Simulation summary

O6 Pb1 Sr1 Ti1 Zr1 (space group No. 216) / GGA-PBE / volume: 13 Å³ per atom